First-principles data

We ran r²SCAN+D4 on TiAsTe (space group Immm) and found that its density is 6.91 g/cm³, its energy above competing phases is -7 meV/atom and its states at Fermi level is 0.11 per eV per atom. We ran r²SCAN+rVV10 on SnHgTl2Te4 (space group I-42m) and found that its density is 7.90 g/cm³, its energy above competing phases is -17 meV/atom and its cohesive energy is 2.66 eV/atom.